At the HSE06 + spin-orbit coupling level, the GaSb/In0.125Al0.875As0.375Sb0.625 heterojunction, strained to GaSb (001) shows an electron barrier from the first layer into the second of 0.278 eV, a hole barrier from the first layer into the second of 0.528 eV, a calculated first layer's gap of 0.589 eV and a calculated second layer's gap of 1.395 eV. At the r2SCAN+rVV10 level, a Ti5Si3(0001)/Bi2Te3(0001) junction (remark: this method failed a lab check: work of separation) shows a work of separation of 2.12 J/m². At the r2SCAN with HSE06 band edges level, the Pd2Si/GaSb(100) contact (remark: this method failed a lab check: a barrier's change between two contacts on one III–V crystal; this method failed a lab check: a barrier's change between two nitrides or other such compounds on Si or Ge) shows an electron barrier of 0.35 eV and a hole barrier of 0.18 eV. At the r2SCAN+rVV10 level, a Li(110)/CrN(100) junction shows a shortest distance across of 1.93 Å and an interface dipole of -0.68 eV.